When barium metatitanate in C2, No. 5 is calculated with r2SCAN, the magnetic moment per atom is 0.00 Bohr magnetons per atom.
When lanthanum(III) fluoride in R-3c, No. 167 is calculated with r2SCAN, the magnetic moment per atom is 0.00 Bohr magnetons per atom.
We ran r2SCAN on Sr₂GaPaO₆ in P2₁/c, No. 14 and found that its magnetic moment per atom is 0.00 Bohr magnetons per atom.
We ran r2SCAN+U on FrFeMo₂O₈ in Pnma, No. 62 (remark: the magnetic order is undecided) and found that its magnetic moment per atom is 0.00 Bohr magnetons per atom.
When KNb₃Se₆ in P6₃22, No. 182 is calculated with r2SCAN, the magnetic moment per atom is 0.00 Bohr magnetons per atom.
When Cs₃MnI₅ in I4/mcm, No. 140 is calculated with r2SCAN+U+rVV10 (remark: the magnetic order is undecided), the magnetic moment per atom is 0.56 Bohr magnetons per atom.
When CaRh₂P₂ in I4/mmm, No. 139 is calculated with r2SCAN, the magnetic moment per atom is 0.00 Bohr magnetons per atom.
When La₂CrVO₆ in P2₁/c, No. 14 is calculated with r2SCAN+U, the magnetic moment per atom is 0.10 Bohr magnetons per atom.
We ran r2SCAN on Cs2KYbF6 in Fm-3m and found that its magnetic moment per atom is 0.10 Bohr magnetons per atom.
We ran r2SCAN+rVV10 on LuBrF in R-3m and found that its magnetic moment per atom is 0.00 Bohr magnetons per atom.
We ran r2SCAN+rVV10 on ordered MnTe₀.₇₅S₀.₂₅ in Cmcm, No. 63 and found that its magnetic moment per atom is 0.00 Bohr magnetons per atom.
When La₂ScMoO₆ in P2₁/c, No. 14 is calculated with r2SCAN, the magnetic moment per atom is 0.00 Bohr magnetons per atom.
When Sr₃FeAlO₇ in I4mm, No. 107 is calculated with r2SCAN, the magnetic moment per atom is 0.31 Bohr magnetons per atom.
When Ta₂NiOs in P4/nmm, No. 129 is calculated with PBE, the magnetic moment per atom is 0.00 Bohr magnetons per atom.
We ran r2SCAN on caesium hexafluoroantimonate in P-31c, No. 163 and found that its magnetic moment per atom is 0.00 Bohr magnetons per atom.
We ran r2SCAN on Tl4BaSCl4 in I4/m and found that its magnetic moment per atom is 0.00 Bohr magnetons per atom.
We ran r2SCANh on LiMgP in Pnma, No. 62 and found that its magnetic moment per atom is 0.00 Bohr magnetons per atom.
We ran r2SCAN+D4 on C₁₂N₈S₂ in Cmcm, No. 63 and found that its magnetic moment per atom is 0.00 Bohr magnetons per atom.
We ran PBE on AcSbTe in Pnma and found that its magnetic moment per atom is 0.00 Bohr magnetons per atom.
When TiH₂(BH₄) in Pban, No. 50 is calculated with PBE, the magnetic moment per atom is 0.00 Bohr magnetons per atom.
When Pb5Bi2O8 in P4mm is calculated with r2SCAN+rVV10, the magnetic moment per atom is 0.00 Bohr magnetons per atom.
When WMo₂B₂ in P4/mbm, No. 127 is calculated with r2SCAN, the magnetic moment per atom is 0.00 Bohr magnetons per atom.
We ran r2SCAN on V₂FeB₇ in R-3m, No. 166 and found that its magnetic moment per atom is 0.00 Bohr magnetons per atom.
We ran HSE06 on CaPtO₂ in C2/m, No. 12 and found that its magnetic moment per atom is 0.00 Bohr magnetons per atom.
When Ti₄Be₃Si₃ in Amm2, No. 38 is calculated with r2SCAN, the magnetic moment per atom is 0.00 Bohr magnetons per atom.
When Sr₄Sn₃VO₁₂ in P2₁/c, No. 14 is calculated with r2SCAN+U (remark: the magnetic order is undecided), the magnetic moment per atom is 0.05 Bohr magnetons per atom.
We ran r2SCAN on full-Heusler Na₂TlSb and found that its magnetic moment per atom is 0.00 Bohr magnetons per atom.
We ran PBE on BaCaTm₂O₅ in Cmcm, No. 63 (remark: 4f moments left out) and found that its magnetic moment per atom is 0.00 Bohr magnetons per atom.
We ran r2SCAN+U on SrCo₂TeO₆ in R3, No. 146 and found that its magnetic moment per atom is 0.00 Bohr magnetons per atom.
When (C₄H₄N₂)(C₂Br₄) in P2₁/c, No. 14 is calculated with r2SCAN+rVV10, the magnetic moment per atom is 0.00 Bohr magnetons per atom.
We ran HSEsol on BeB₂S₄ in I-42m, No. 121 and found that its magnetic moment per atom is 0.00 Bohr magnetons per atom.
We ran r2SCAN on Sc₂OsGa in P4/mmm, No. 123 and found that its magnetic moment per atom is 0.00 Bohr magnetons per atom.